Calculated properties

Y2Os3Ir in R-3m by DFT-r2SCAN → net magnetic moment μ 0.00 μ_B/atom
La₄Y₂O₉ in C2/m, no. 12 by DFT-r2SCAN → modulus of elasticity in shear 30 GPa, Young modulus 83 GPa
Ni₇CuGe₂Si₂ in P6̄2m, no. 189 by DFT-r2SCAN → K0 173 GPa
AgAsS in Pnma, no. 62 by DFT-r2SCAN → ρ_calc 5.08 g/cm³, E_compound − E_competing phases 17 meV atom⁻¹, cohesive energy (E_coh) 3.02 eV/atom
AgNb₂Se₄ in Cmcm, no. 63 by DFT-r2SCAN → modulus of elasticity in shear 20 GPa, Young modulus 54 GPa
Ti₂Fe₂Os₂AlSb in P4̄m2, no. 115, (100) surface plane, nonmagnetic calculation by DFT-r2SCAN (remark: may be polar) → E_surf 2.54 J/m^2
La2Co5Ga2 in R-3m by DFT-r2SCAN → modulus of elasticity in shear 36 GPa, Young modulus 96 GPa
strontium sulphate (SrSO₄) in I4₁/amd, no. 141, (110) surface plane by DFT-r2SCAN → E_surf 0.51 J/m^2
Hf₅S₈ in R3̄m, no. 166 by DFT-r2SCAN → ρ_calc 7.20 g/cm³, E_compound − E_competing phases -5 meV atom⁻¹, cohesive energy (E_coh) 6.04 eV/atom, density of states at the Fermi energy 0.31 per eV per atom
CoIrSi in Pnma by DFT-r2SCAN → K0 252 GPa
CaCdSe₂ in R3̄m, no. 166, neutral Se vacancy, Se-rich by r²SCAN+rVV10 → ΔEf 3.52 eV
SiAsH in P3m1, no. 156 by DFT-r2SCAN → ρ_calc 2.80 g/cm³, E_compound − E_competing phases 36 meV atom⁻¹, cohesive energy (E_coh) 3.34 eV/atom
Ga₆SbIO₁₄F₂ in C2/m, no. 12, (010) surface plane by band alignment in G0W0 (on r²SCAN's bands) → E_vac − E_VBM at the G0W0 level 9.57 eV, one-shot GW electron affinity at the most stable facet 6.88 eV
CsZn₅GaS₇ in Pmn2₁, no. 31 by r²SCAN+rVV10 → formation energy -0.99 eV/atom
InW3Re3S8 in R3 by r²SCAN+rVV10 → modulus of elasticity in shear 46 GPa, Young modulus 113 GPa
Mg₅Pt₆Tl in P4/mmm, no. 123 by DFT-r2SCAN → net magnetic moment μ 0.00 μ_B/atom
Pt₁₅MoS₁₆ in I4̄, no. 82 by DFT-r2SCAN → cell volume per atom 17.4 A^3/atom
Bi6CuHf6S19Cl5 in P21/m by DFT-HSE06 → calculated VBM–CBM gap 1.71 eV
Y2AuAlO5 in P-6m2, (11-21) surface by DFT-r2SCAN → E_surf 1.09 J/m^2
BaSrBiInO₆ in Pc, no. 7 by DFT-r2SCAN → ρ_calc 7.27 g/cm³, E_compound − E_competing phases 9 meV atom⁻¹, cohesive energy (E_coh) 4.67 eV/atom
Cd3ZnO4 in Pmn21 by DFT-r2SCAN → r2SCAN high-frequency relative permittivity 6.89
LiIn5Se8 in P4332 by r²SCAN+rVV10 → modulus of elasticity in shear 20 GPa, Young modulus 55 GPa
Ti2CoAl3 in P-4m2 by DFT-r2SCAN → mean energy for a set of vacant lattice sites 1.54 eV
La₂₄AcAs₂₃ in I422, no. 97 by r²SCAN+rVV10 → cell volume per atom 26.7 A^3/atom